- C$_{8}$H$_{9}$BO$_{5}$ [#2]: r²SCAN+rVV10 electrons per atom (filled shells, O 2p) 4.7, band centre from the valence band top (filled shells, O 2p) -3.96 eV
- Zr$_{8}$Pt$_{3}$Ag intermetallic [#123]: r2SCAN reflectance (450 nm) 58 %, reflectance (550 nm) 59 %, reflectance (633 nm) 62 %, reflectance (650 nm) 62 %
- LiVOF$_{4}$ [#14]: r2SCAN electrons per atom (filled shells, V 3d) 2.7, band centre from the valence band top (filled shells, V 3d) -2.84 eV, electrons per atom (filled shells, O 2p) 4.4, band centre from the valence band top (filled shells, O 2p) -1.21 eV, electrons per atom (filled shells, F 2p) 5.6, band centre from the valence band top (filled shells, F 2p) -1.94 eV
- HfZr$_{6}$Nb intermetallic [#38]: r2SCAN field gradient Vzz (Hf) -5.61 ×10²¹ V/m², field gradient's asymmetry (Hf) 0.20, quadrupole coupling size (Hf) 457 MHz, highest NQR line (Hf) 97.5 MHz, field gradient Vzz (Nb) 2.97 ×10²¹ V/m², field gradient's asymmetry (Nb) 0.52
- UCu$_{5}$ intermetallic [#216]: r2SCAN formation energy 0.02 eV/atom
- Ti$_{4}$GaC$_{2}$Se [#187]: r2SCAN field gradient Vzz (Ga) -16.1 ×10²¹ V/m², field gradient's asymmetry (Ga) 0.00, quadrupole coupling size (Ga) 66.6 MHz, highest NQR line (Ga) 33.3 MHz, field gradient Vzz (C) 0.26 ×10²¹ V/m², field gradient's asymmetry (C) 0.00
- rubidium bismuth manganese chloride (RbBiMnCl$_{6}$) [#163]: HSE06 calculated band gap 4.77 eV
- cesium bismuth zinc chloride (CsBiZn$_{2}$Cl$_{8}$) [#148]: r²SCAN shifted to the HSE06 gap+SOC refractive index at 589 nm (across c) 1.96, refractive index at 589 nm (along c) 1.98
- MgAm$_{2}$(BO$_{3}$)$_{2}$ [#12]: r2SCAN effective density of valence states at 300 K 2.3e+20 per cm³, distance to the next valence band of its spin 0.01 eV
- WMo$_{2}$Te$_{2}$Se$_{4}$ [#156]: r²SCAN+rVV10 shifted to the HSE06 gap refractive index at 589 nm (across c) 4.68, refractive index at 589 nm (along c) 3.50
- manganese aluminum carbide (Mn$_{2}$AlC) [#194]: r2SCAN net magnetic moment 0.00 μB/atom
- Fe$_{5}$Co intermetallic [#12]: r2SCAN calculated band gap 0.00 eV
- Y2Co3ZnGe4 [P-4m2]: r2SCAN mean Bader basin volume (Y) 15.1 Å³, mean Bader basin volume (Co) 14.7 Å³, mean Bader basin volume (Zn) 14.7 Å³, mean Bader basin volume (Ge) 18.4 Å³
- barium tin arsenide (Ba$_{2}$SnAs$_{2}$) [#127]: r²SCAN+rVV10 reflectance (450 nm) 42 %, reflectance (550 nm) 42 %, reflectance (633 nm) 39 %, reflectance (650 nm) 38 %
- calcium platinum boride (CaPt$_{12}$B$_{6}$) [#166]: r2SCAN unscreened plasma energy of free electrons 3.33 eV, least unscreened plasma energy over polarisations 2.94 eV, sunlight absorbed by an opaque piece 44 %, daylight through a 10 nm film 26 %, width of hyperbolic range 0.00 eV, mean interband ε2 from 800 to 2500 nm 36
- cobalt nickel antimonide (CoNiSb) [#129]: r2SCAN (remark: With all its spins parallel, the crystal lies 22 meV per spin above this order in r2SCAN, which is far less than in the model. So its spins don't follow the model, and none of these values can be relied on) mean spins with what they induce (Co) 1.96 μB